Formula  Space group  System  Functional  Surface energy of the most stable (010) termination [J/m^2]  Work function of the most stable (010) termination [eV]
Ta3Be2Si  Cmcm  face: (0 1 0)  r2SCAN meta-GGA  2.70  4.59